{"formula": "fluorite-type NiSi₂", "xc": "PBE", "compression modulus [GPa]": 145}
{"formula": "ZrSnSe4", "case": "sheet, +1.5% biaxial strain in its plane", "xc": "PET-OMat-S+D3(BJ) (machine-learned potential)", "E_strain [meV/atom]": 4.036, "avg. in-plane σ2D (tension > 0) [N/m]": 0.997}